DFT results

When polar orthorhombic (Pca21) ZrO2 with Gd on 12.5% of the cation sites, Si on 6.25% of the cation sites and compensating vacancies on 3.12% of the O sites (stress-free, one quasi-random Zr26Gd4Si2O62 cell, single domain, axis 1 the long one and 3 along the polarization as counted from fluorite) is calculated with r2SCAN+rVV10 (remark: not checked against measurements; the polar phase is strongly distorted; functionals disagree widely), the piezoelectric constant d33 is -3.0 pm/V and the piezoelectric constant d33,f of a clamped film (along c) is -1.59 pm/V.
We ran r2SCAN+rVV10 on wurtzite GaN with Mg on 12.5% of the cation sites and Hf on 12.5% of the cation sites (stress-free, one quasi-random Ga36Mg6Hf6N48 cell, single domain) (remark: this method missed its lab check) and found that its piezoelectric constant d33 is 8.3 pm/V, its piezoelectric constant d31 is -3.3 pm/V, its piezoelectric constant d15 is -3.3 pm/V and its piezoelectric constant d33,f of a clamped film (along c) is 5.57 pm/V.